formula & space group & functional & ordinary refractive index at 589 nm & index of refraction along c at a wavelength of 589 nm \\
\hline
Ba3LaInS6 & R-3c & r2SCAN+rVV10 shifted to the HSE06 gap & 2.43 & 2.51 \\